{"compound": "SrAgSi3", "space_group": "I4mm", "method": "PBEsol", "formation energy [eV per atom]": -0.3}
{"compound": "Rh₂La₂Sb", "space_group": "Immm", "method": "OFR2", "formation energy [eV per atom]": -0.9}
{"compound": "Sn₂Tl₂S₃", "space_group": "C2/m", "method": "PET-MAD-S 1.6 (machine-learned potential)", "formation energy [eV per atom]": -0.5}
{"compound": "Al₃InAsPSb₂", "space_group": "Cm", "method": "LAK", "remark": "doubtful: it includes the strain energy of another functional's geometry", "formation energy [eV per atom]": -0.3}
{"compound": "Al₂GaPd₂", "space_group": "P3̄m1", "method": "LDA", "formation energy [eV per atom]": -0.7}
{"compound": "Fe₄V", "space_group": "I4/mmm", "method": "rVV10", "remark": "doubtful: it includes the strain energy of another functional's geometry", "formation energy [eV per atom]": -0.1}
{"compound": "TiNbGe", "space_group": "I4/mmm", "method": "SevenNet-l3i5 (machine-learned potential)", "formation energy [eV per atom]": -0.6}
{"compound": "Au₄PdSc", "space_group": "C2/m", "method": "r2SCAN", "formation energy [eV per atom]": -0.5}
{"compound": "ZrNbMo", "space_group": "P3m1", "method": "PBEsol", "formation energy [eV per atom]": 0.0}
{"compound": "Ti₃S₅Te", "space_group": "P31m", "method": "rVV10", "formation energy [eV per atom]": -1.3}
{"compound": "AlCu₂Mg₂", "space_group": "Immm", "method": "vdW-DF-C09", "remark": "doubtful: it includes the strain energy of another functional's geometry", "formation energy [eV per atom]": -0.1}
{"compound": "PdScSi", "space_group": "P6₃/mmc", "method": "LDA", "remark": "doubtful: it includes the strain energy of another functional's geometry", "formation energy [eV per atom]": -1.0}
{"compound": "Ge₂S₃", "space_group": "C2/m", "method": "optB86b-vdW", "formation energy [eV per atom]": -0.4}
{"compound": "Ti₄TaC₅", "space_group": "I4/m", "method": "HSE06", "remark": "doubtful: it includes the strain energy of another functional's geometry", "formation energy [eV per atom]": -1.0}
{"compound": "HfZr4WN6", "space_group": "P3m1", "method": "HSE06", "remark": "doubtful: it includes the strain energy of another functional's geometry", "formation energy [eV per atom]": -1.4}
{"compound": "ZnHf₅", "space_group": "P6̄2m", "method": "HSE06", "formation energy [eV per atom]": 0.0}